DFT results

| Formula | Symmetry | Functional | VB1–VB2 splitting [eV] |
|---|---|---|---|
| BaSn₂O₃ | #52 | r2SCAN | 0.49 |
| Rb₄Au₂BiP | #38 | r2SCAN+rVV10 | 0.65 |
| Ca3CdF8 | Pm-3m | r2SCAN | 0.13 |
| K2AuBi | Cmcm | r2SCAN+rVV10 | 0.45 |